Simulation summary

HSE06 ΔSCF on r²SCAN geometries run on 4H-SiC, Ti_Si-F_C, 4H polytype, charge +1, on the C site with 4 Si at 1.88 to 1.90 Å and the Si site with 4 C at 1.88 to 1.89 Å, atom: Ti with 3 C at 1.98 to 2.20 Å and 1 F at 2.14 Å, part of the defect (remark: such values missed their lab check, which had only other elements) finished: Ti 2p BE shift referenced to the titanium-on-silicon defect with charge 0 = 0.07 eV